DFT results

RPBE on rescaled r²SCAN geometries run on TiN in Fm-3m, free-standing 0.63 nm diameter [111] nanowire, 24 atoms per repeat, as Ti12N12, 300 K, current along the wire (remark: not checked against measurements) finished: conductance in the ballistic limit = 1.46 G₀, ballistic conductance per unit cross-sectional area = 0.358 ×10¹⁵ S/m², ballistic conductance per area normalized to the bulk value = 0.278, conductivity relative to bulk at the same constant relaxation time = 0.0921, majority-spin fraction of the ballistic conductance = 36 %
PBEsol on rescaled r²SCAN geometries run on Al3Pd2 in P-3m1, free-standing wire, 0.98 nm across and running along [2-1-10],, 20 atoms/cell, cell formula Al12Pd8, 300 K, I ∥ wire axis (remark: not checked against measurements) finished: conductance in the ballistic limit (Fermi energy shifted by -0.2 eV) = 8.41 G₀, conductance in the ballistic limit (Fermi energy shifted by -0.1 eV) = 8.33 G₀, conductance in the ballistic limit (Fermi energy shifted by +0.1 eV) = 8.26 G₀, conductance in the ballistic limit (Fermi energy shifted by +0.2 eV) = 7.74 G₀
PBEsol on rescaled r²SCAN geometries run on dinickel silicide (Ni2Si) in Pnma, free-standing wire, 1.05 nm across and running along [010],, 30 atoms/cell, cell formula Ni20Si10, 300 K, I ∥ wire axis (remark: not checked against measurements; functionals differ widely on its moments; its moments gain little, and may vanish with more k-points) finished: conductance in the ballistic limit (Fermi energy shifted by -0.2 eV) = 6.46 G₀, conductance in the ballistic limit (Fermi energy shifted by -0.1 eV) = 6.76 G₀, conductance in the ballistic limit (Fermi energy shifted by +0.1 eV) = 5.76 G₀, conductance in the ballistic limit (Fermi energy shifted by +0.2 eV) = 8.42 G₀
PBEsol on rescaled r²SCAN geometries run on AlCu3 in Pmmn, free-standing wire, 0.64 nm across and running along [001],, stoichiometry Al3Cu9, 12 atoms per cell along the wire, b longer than a, T = 300 K, current ∥ wire axis (remark: not checked against measurements; partly reconstructed from the ideal cut) finished: conductance in the ballistic limit (Fermi energy shifted by -0.2 eV) = 3.06 G₀, conductance in the ballistic limit (Fermi energy shifted by -0.1 eV) = 3.58 G₀, conductance in the ballistic limit (Fermi energy shifted by +0.1 eV) = 2.89 G₀, conductance in the ballistic limit (Fermi energy shifted by +0.2 eV) = 3.57 G₀
PBEsol + non-self-consistent spin-orbit coupling on rescaled r²SCAN geometries run on osmium monosilicide (OsSi) in Pm-3m, free-standing wire, 0.97 nm across and running along [110],, 24 atoms/cell, cell formula Os12Si12, 300 K, I ∥ wire axis (remark: not checked against measurements) finished: conductance in the ballistic limit (Fermi energy shifted by -0.2 eV) = 6.84 G₀, conductance in the ballistic limit (Fermi energy shifted by -0.1 eV) = 6.11 G₀, conductance in the ballistic limit (Fermi energy shifted by +0.1 eV) = 6.47 G₀, conductance in the ballistic limit (Fermi energy shifted by +0.2 eV) = 6.21 G₀
RPBE on rescaled r²SCAN geometries run on palladium monosilicide (PdSi) in Pnma, free-standing wire, 0.99 nm across and running along [010],, 18 atoms/cell, cell formula Pd9Si9, 300 K, I ∥ wire axis (remark: not checked against measurements) finished: conductance in the ballistic limit (Fermi energy shifted by -0.2 eV) = 6.09 G₀, conductance in the ballistic limit (Fermi energy shifted by -0.1 eV) = 5.36 G₀, conductance in the ballistic limit (Fermi energy shifted by +0.1 eV) = 3.63 G₀, conductance in the ballistic limit (Fermi energy shifted by +0.2 eV) = 5.59 G₀
r2SCAN meta-GGA run on PtAl in P213, free-standing 1.18 nm diameter [111] nanowire, 64 atoms per repeat, as Al32Pt32, 300 K, current along the wire (remark: not checked against measurements) finished: conductance in the ballistic limit (Fermi energy shifted by -0.1 eV) = 3.35 G₀
RPBE on rescaled r²SCAN geometries run on molybdenum phosphide (MoP) in P-6m2, free-standing wire, 1.91 nm across and running along [2-1-10],, 64 atoms/cell, cell formula Mo32P32, 300 K, I ∥ wire axis (remark: not checked against measurements) finished: conductance in the ballistic limit (Fermi energy shifted by -0.2 eV) = 14.8 G₀, conductance in the ballistic limit (Fermi energy shifted by -0.1 eV) = 15.1 G₀, conductance in the ballistic limit (Fermi energy shifted by +0.1 eV) = 15.7 G₀, conductance in the ballistic limit (Fermi energy shifted by +0.2 eV) = 16.5 G₀